First-principles data

Calculations on an atomically thin sheet of 2H-plumbous iodide (layer count 3) with HSE06@PBE yield an ionization potential (IP) of 6.59 eV.